PBE0-D3(BJ)//ωB97X-D3(BJ) run on gas-phase dissociative electron attachment e⁻ + CrCpF → CrF + Cp⁻ (remark: not checked against measurements) finished: minimum energy thermochemically required for the reaction at 0 K = 1.35 eV
r2SCAN-D4//ωB97X-D3(BJ) run on gas-phase dissociative electron attachment e⁻ + Ti(NMe2)3(OSiH3) → Ti(NMe2)3 + SiH3O⁻ (remark: not checked against measurements) finished: minimum energy thermochemically required for the reaction at 0 K = 2.29 eV
PBE0-D3(BJ)//ωB97X-D3(BJ) run on gas-phase dissociative ionization e⁻ + TeMe(SMe) → TeMe + SMe⁺ (rearranged) + 2 e⁻ (remark: not checked against measurements) finished: minimum energy thermochemically required for the reaction at 0 K = 10.16 eV
B2GP-PLYP-D3(BJ)//ωB97X-D3(BJ) run on gas-phase dissociative ionization e⁻ + ScCl3(NMe3) → ScCl3 + NMe3⁺ + 2 e⁻ (remark: not checked against measurements) finished: minimum energy thermochemically required for the reaction at 0 K = 9.68 eV
CCSD(T)//ωB97X-D3(BJ) run on I⁻ + ReI4⁺ ion-pair channel of gas-phase ReI5 under electron impact (remark: not checked against measurements) finished: minimum energy thermochemically required for the reaction at 0 K = 5.75 eV
r2SCAN-D4//ωB97X-D3(BJ) run on gas-phase dissociative ionization e⁻ + BMe2(acac) → BMe(acac) + CH3⁺ + 2 e⁻, acac: acetylacetonato (remark: not checked against measurements) finished: minimum energy thermochemically required for the reaction at 0 K = 12.18 eV
PBE0-D3(BJ)//ωB97X-D3(BJ) run on gas-phase dissociative ionization e⁻ + Ti(tBu)(OMe)3 → Ti(tBu)(OMe)2 + OCH3⁺ (rearranged) + 2 e⁻ (remark: not checked against measurements) finished: minimum energy thermochemically required for the reaction at 0 K = 11.65 eV
r2SCAN-D4//ωB97X-D3(BJ) run on gas-phase dissociative ionization e⁻ + CoCp(C2Me2)(CO) → CoCp(C2Me2)⁺ + CO + 2 e⁻, C2Me2: 2-butyne (remark: not checked against measurements; the double hybrid and the other functionals disagree) finished: minimum energy thermochemically required for the reaction at 0 K = 8.18 eV
ωB97M-V//ωB97X-D3(BJ) run on gas-phase dissociative electron attachment e⁻ + P(OH)(OiPr)2 → P(OH)(OiPr) + OiPr⁻ (remark: not checked against measurements) finished: minimum energy thermochemically required for the reaction at 0 K = 2.35 eV
B2GP-PLYP-D3(BJ)//ωB97X-D3(BJ) run on the gas-phase dissociative electron attachment e⁻ + GaCl2(hmds) → GaCl2⁻ + hmds, hmds: bis(trimethylsilyl)amido (remark: not checked against measurements) finished: minimum energy thermochemically required for the reaction at 0 K = 1.10 eV
B2GP-PLYP-D3(BJ)//ωB97X-D3(BJ) run on gas-phase dissociative ionization e⁻ + Ga(NH2)(NHtBu)2 → Ga(NH2)(NHtBu) + NHtBu⁺ (rearranged) + 2 e⁻ (remark: not checked against measurements) finished: minimum energy thermochemically required for the reaction at 0 K = 8.52 eV
B2GP-PLYP-D3(BJ)//ωB97X-D3(BJ) run on gas-phase dissociative electron attachment e⁻ + ScH(tBu)2 → ScH(tBu) + tBu⁻ (remark: not checked against measurements) finished: minimum energy thermochemically required for the reaction at 0 K = 2.80 eV
ωB97M-V//ωB97X-D3(BJ) run on gas-phase dissociative electron attachment e⁻ + Co(CO)(NO)(thf) → Co(CO)(thf) + NO⁻, thf: tetrahydrofuran (remark: not checked against measurements; spin-contaminated) finished: minimum energy thermochemically required for the reaction at 0 K = 1.54 eV
CCSD(T)//ωB97X-D3(BJ) run on process e⁻ + C2F5CH=CH2 → CF3CFCHCH2⁻ + F (DEA, gas phase), parent molecule: 3,3,4,4,4-pentafluoro-1-butene (remark: not checked against measurements) finished: minimum energy thermochemically required for the reaction at 0 K = 2.99 eV
r2SCAN-D4//ωB97X-D3(BJ) run on the gas-phase dissociative electron attachment e⁻ + Sc(tBu)Cl2 → ScCl2⁻ + tBu (remark: not checked against measurements) finished: minimum energy thermochemically required for the reaction at 0 K = 1.09 eV
r2SCAN-D4//ωB97X-D3(BJ) run on gas-phase dissociative ionization e⁻ + Hf(allyl)(NMe2)3 → Hf(NMe2)3 + allyl⁺ + 2 e⁻ (remark: not checked against measurements) finished: minimum energy thermochemically required for the reaction at 0 K = 11.06 eV
CCSD(T)//ωB97X-D3(BJ) run on the gas-phase dissociative ionization e⁻ + AsH2(NMe2) → AsH2 + NMe2⁺ (rearranged) + 2 e⁻ (remark: not checked against measurements) finished: minimum energy thermochemically required for the reaction at 0 K = 8.04 eV
ωB97M-V//ωB97X-D3(BJ) run on gas-phase dissociative electron attachment e⁻ + SbH2(OtBu) → SbH(OtBu) + H⁻ (remark: not checked against measurements) finished: minimum energy thermochemically required for the reaction at 0 K = 1.92 eV
ωB97M-V//ωB97X-D3(BJ) run on gas-phase dissociative ionization e⁻ + PH(NEtMe)2 → PH(NEtMe) + NEtMe⁺ (rearranged) + 2 e⁻ (remark: not checked against measurements) finished: minimum energy thermochemically required for the reaction at 0 K = 8.05 eV
r2SCAN-D4//ωB97X-D3(BJ) run on gas-phase ion-pair formation e⁻ + ScH(OiPr)2 → Sc(OiPr)2⁺ + H⁻ + e⁻ (remark: not checked against measurements) finished: minimum energy thermochemically required for the reaction at 0 K = 7.70 eV
B2GP-PLYP-D3(BJ)//ωB97X-D3(BJ) run on gas-phase ion-pair formation e⁻ + Ni(OH)(dmamp) → Ni(OH)⁻ + dmamp⁺ (rearranged) + e⁻, dmamp: 1-dimethylamino-2-methyl-2-propoxo (remark: not checked against measurements; a ground state's spin is unsure) finished: minimum energy thermochemically required for the reaction at 0 K = 8.41 eV
ωB97M-V//ωB97X-D3(BJ) run on gas-phase dissociative electron attachment e⁻ + Mo(PMe3)2 → Mo(PMe3)⁻ (as loosely held pieces) + PMe3 (remark: not checked against measurements) finished: minimum energy thermochemically required for the reaction at 0 K = 0.65 eV
ωB97M-V//ωB97X-D3(BJ) run on gas-phase dissociative ionization e⁻ + CoCp(C2Me2) → CoCp⁺ + MeC≡CMe + 2 e⁻, C2Me2: 2-butyne (remark: not checked against measurements; a ground state's spin is unsure) finished: minimum energy thermochemically required for the reaction at 0 K = 8.64 eV
r2SCAN-D4//ωB97X-D3(BJ) run on gas-phase dissociative ionization e⁻ + PdCl2(tmeda) → PdCl2⁺ + tmeda + 2 e⁻, tmeda: tetramethylethylenediamine (remark: not checked against measurements) finished: minimum energy thermochemically required for the reaction at 0 K = 13.17 eV